Calculated properties

| Crystal | Symmetry | Case | Functional | Remark | Result |
|---|---|---|---|---|---|
| interstitial Ni in amorphous InGaZnO4 | - | average of the lowest-energy sites of the cells | r2SCAN+rVV10 on r2SCAN geometries | not checked against measurements; a learned potential made the glass | transition level above valence band (+3/+2) 0.33 eV |
| bare GaN(10-10) surface | - | O atom (bonded to C, and to Ga of the surface) of intact adsorbed W(CO)6, adsorbate coverage of 1.01 per nm² | r2SCAN on r2SCAN+rVV10 geometries | at best metastable, as a reacted form is lower | Bader charge of O (ground state) -1.23 e; Bader charge of O (with the core hole, counting its charge) -0.75 e; adsorbate's gain of Bader electrons with the core hole (which overstates the charge transfer) 0.36 |
| CH2CH on the (100) surface of iridium | - | - | rev-vdW-DF2 | some starts fell apart, so it may be short-lived | net Bader charge on the adsorbate -0.30 e; work function change on adsorption (one adsorbate per 1.19 nm²) -0.47 eV; highest harmonic wavenumber of the adsorbate 2979 cm-1 |
| InGaZnO4 | P2/m | Sn–N defect pair (Sn_{In}–N_{O}), In and O sites in an ordered cation arrangement, the In site with 6 O neighbours (mean distance 2.19 Å), the O site with 3 In + 1 Zn (mean distance 2.12 Å), net moment of 2 μB in charge state +2 and 1 μB in charge state +1, taking the metastable configuration of charge state +1 | HSE06 + one-dimensional multiphonon theory | one charge is never the lowest (negative U); the pair isn't bound at some charges; from an extrapolated curve; other routes probably dominate; depends on where the coupling is taken; such values missed their lab check badly, and real capture can be far faster | direct multiphonon capture cross-section at 300 K (electron capture at charge +2) 6.6e-21 cm²; direct multiphonon capture cross-section at 150 K (electron capture at charge +2) 1.6e-22 cm²; direct multiphonon capture cross-section at 450 K (electron capture at charge +2) 1.2e-19 cm²; direct multiphonon capture coefficient at 300 K (electron capture at charge +2) 1.5e-13 cm³/s; activation energy of the capture cross-section near 300 K (electron capture at charge +2) 0.18 eV |
| Ga-Zn-O in the amorphous phase (Ga:Zn at. ratio 5:1) | - | Ga atom (bonded to 4 O; 2.86 Å from the defect) at interstitial H (charge +1; as a hydroxyl; nearest metals Ga at 2.4 Å, Zn at 2.5 Å, Zn at 2.5 Å, Ga at 2.6 Å and Ga at 2.8 Å) | HSE06 on r2SCAN geometries | such values missed their lab check; a learned potential made the glass | quadrupole coupling C_Q of ⁷¹Ga 12.5 MHz |
| CoSi2(111) (Si-terminated)/Ru(0001) CSL interface with Mo in place of Co | - | solute coverage 1 atom per 0.86 nm², 7:13 coincidence cell, 5.2° rotation, Ru strained 2% and 2% | r2SCAN | not checked against measurements; an idealized interface, with no sites tried inside the Ru | segregation energy from its most stable form, off the lattice sites beside an empty Co site, in bulk CoSi2 (negative if bound) (most stable site) -1.68 eV |
| bixbyite In2O3 | Ia-3 | Si–Al defect pair (Si_{In}–Al_{In}), charge +1, C1 symmetry, local vibrational mode: the 3rd highest of 8 found about its light atoms, mainly a stretch of O-Si | r2SCAN | its lab check passed, but had no case like this; the structure may be metastable in r2SCAN; the defect has a further local mode, which wasn't calculated | harmonic wavenumber 755 cm-1; harmonic wavenumber (³⁰Si in place of ²⁸Si at the defect's Si) 748 cm-1; harmonic wavenumber (¹⁸O in place of ¹⁶O at an O 1.70 Å from the defect's Si) 728 cm-1 |
| In-Ga-O in the amorphous phase (In:Ga at. ratio 1:5) | - | O atom (bonded to 3 Ga; 2.57 Å from the defect) at an O vacancy holding one H (charge +1; as H on metal; the missing O was bonded to 3 Ga; nearest metals Ga at 1.8 Å, Ga at 2.0 Å, Ga at 2.1 Å, Ga at 3.1 Å and Ga at 3.6 Å) | r2SCAN | not checked against measurements; a learned potential made the glass; without the cell's charged background, about 0.2 eV higher per unit of positive charge; with the core hole its sign may differ | initial-state O 1s binding-energy shift (relative to its element's mean in the defect-free film) -0.04 eV; initial-state O 1s binding-energy shift (relative to the same atom without the defect) -0.12 eV |
| (111) surface of germanium with one H atop every top-layer Ge atom | - | etch step (*Ge)SiI3 + I(g) → *Ge• + SiI4(g) (I• breaking the last Si-Ge back bond, from the Si side), lateral cell area of 1.25 nm² | RPBE//r2SCAN+rVV10 | not checked against measurements; without the halogen atom's spin-orbit coupling | adsorption energy before reaction (negative if bound) -0.19 eV; reaction energy (from the separated reactants to the separated products, at the best site found) -1.17 eV |
| bilayer of GaSe-type Ga2SSe (S-Ga-Ga-Se from the bottom) on HfS2 in AbC AccA stacking | - | atomic planes listed from the bottom, A/B/C for anions, layers strained to share one in-plane unit cell | HSE06 on r2SCAN+rVV10 geometries | not checked against measurements | valence band maximum relative to the vacuum above (at 0.17 of the way from Γ to K) -6.379 eV; share of the valence band maximum on layer 1 from the bottom 11 %; share of the valence band maximum on layer 2 from the bottom 89 %; conduction band minimum relative to the vacuum above (at M) -4.716 eV; share of the conduction band minimum on layer 1 from the bottom 100 %; share of the conduction band minimum on layer 2 from the bottom 0.00 % |
| β-Ga2O3 | C2/m | Cl on O's site next to Fe on Ga's site, in its lowest form at each charge | HSE06 | the supercell may bias an open shell's anisotropy; not checked against measurements | change in formation energy at a hydrostatic volume change of -1.5% (charge +1, Fermi level at the valence band top) 193 meV; change in formation energy at a hydrostatic volume change of +1.5% (charge +1, Fermi level at the valence band top) -189 meV; change in formation energy at -2% biaxial strain in the (001) plane (charge +1, Fermi level at the valence band top) 273 meV; change in formation energy at +2% biaxial strain in the (001) plane (charge +1, Fermi level at the valence band top) -150 meV; change in formation energy at -1% strain under uniaxial stress along [100] (charge +1, Fermi level at the valence band top) 15 meV; change in formation energy at +1% strain under uniaxial stress along [100] (charge +1, Fermi level at the valence band top) -14 meV |
| In at the Mo/β-Si3N4 coincidence phase boundary, (110) plane of Mo against (0001) plane of β-Si3N4 | - | solute at an Mo site, 1.1 Å from the interface plane, 1.05 nm² of interface per solute atom, matching 15:2 surface unit cells, rotated 19.5°, Si3N4 at 3.6% and 1.5% strain | r2SCAN | not checked against measurements; an idealized interface, with no sites tried inside the Si3N4 | segregation energy from a substitutional site in bulk Mo (negative if bound) -0.28 eV |
| the aqueous cleavage of the Ge-Si bond of Ge(OH)3-SiH3 (a cluster model of SiGe) by water (helped by H3PO4) | - | 3 further explicit waters, etchant at 1 mol/L, direct path with no adduct | B3LYP-D4/C-PCM | this method missed its lab check; ωB97M-V's barriers for Ge and SiGe are far above those from measured etch rates | Gibbs energy rise at 25 °C (between the two points that set ωB97M-V's barrier) 188.0 kJ/mol |
| HfZrO4 | Pc | Hf-site Sr (Sr_{Hf}), polar orthorhombic phase, Hf and Zr in alternate (001) planes, charge -1, spin 1/2, about C1 symmetry, nucleus: Zr with 7 O at 2.01 to 2.35 Å, 2.1 Å from the atom with the most spin | r2SCAN on HSE06 geometries | this charge is never the stable one | quadrupole coupling eQVzz/h of ⁹¹Zr -13.4 MHz; net spin on the atom (in its Voronoi cell) -0.011 electrons |
| monoclinic HfO2 | - | Zr–Al defect pair (Zr_{Hf}–Al_{Hf}), charge 0, spin 1/2, about C1 symmetry, nucleus: Al with 6 O at 1.85 to 2.12 Å, part of the defect, 2.12 Å from the atom with the most spin | DD-PBE0 on HSE06 geometries | a lower, rearranged state exists | quadrupole coupling eQVzz/h of ²⁷Al 6.48 MHz; net spin on the atom (in its Voronoi cell) -0.007 electrons |
| hydroxylated monoclinic ZrO2(001), with 7.5 bridging OH per nm², after replacing 7.5 OH per nm² by F | - | 1.07 nm² cell | r2SCAN+rVV10 | - | number of broken back bonds in the cell 0 |